rutile NiF2 (P42/mnm) by DFT (r2SCAN) → B0 130 GPa; vs measured: bulk modulus 119 GPa